DFT results

compound	symmetry	system	expt.	functional	remark	highest zone-center phonon frequency [cm⁻¹]
Hf3N2S3	P-62m, hexagonal	-	-	PET-OMAD-S (machine-learned potential)	without LO-TO splitting	462
HfGeS3Se	P3m1, trigonal	-	-	PET-MAD-S 1.6+D3(BJ) (machine-learned potential)	without LO-TO splitting	389
Zn2Hg3PbS6	P3m1, trigonal	-	-	PET-MAD-S 1.6 (machine-learned potential)	without LO-TO splitting	322
Ca6PAsCl6	P4/mmm, tetragonal	-	-	DFT-PBEsol	without LO-TO splitting	295
rock-salt LaP	Fm-3m, cubic	(001) in-plane biaxial strain of -1.2%	-	PET-OMat-S (machine-learned potential)	without LO-TO splitting	160
cubic ZrO2	-	-	ZrO2 (monoclinic, P21/c): highest zone-centre phonon = 757 cm⁻¹ (highest Raman-active mode, Raman spectroscopy)	DFT-PBE	without LO-TO splitting	550
ordered ZnS0.8Se0.2	R3m, rhombohedral	-	-	MACE-MPA-0 (machine-learned potential)	without LO-TO splitting	312
WSTe	P-6m2	+2.4% biaxial strain in the (0001) plane	-	PBE+D3(BJ)	without LO-TO splitting	388
Bi2Mg2Ba	P-3m1, trigonal	+2.4% [0001] uniaxial strain	-	PET-OMat-S (machine-learned potential)	without LO-TO splitting	212
Hg3Mg4O7	R-3m, rhombohedral	-	-	SevenNet-l3i5 (machine-learned potential)	without LO-TO splitting	572
Sn2PbMgO6	P4/mmm, tetragonal	-	-	MACE-MPA-0 (machine-learned potential)	without LO-TO splitting	816
α-Tl	-	(0001) in-plane biaxial strain of +1%	-	DFT-PBEsol	doubtful: the k-mesh, or the interpolation on it, may be too coarse; without LO-TO splitting	87
ordered Hf0.5Zr0.5WMo	Imm2, orthorhombic	-	-	PET-MAD-S 1.6 (machine-learned potential)	without LO-TO splitting	287
AuCoSn8	C222	-	-	PET-OMat-S (machine-learned potential)	without LO-TO splitting	183
PbSi5Ge6	P3m1, trigonal	-	-	PET-MAD-S 1.6 (machine-learned potential)	without LO-TO splitting	404
CeNi4Cd	F-43m	-0.75% uniaxial strain along [001]	-	PET-OMat-S (machine-learned potential)	without LO-TO splitting	289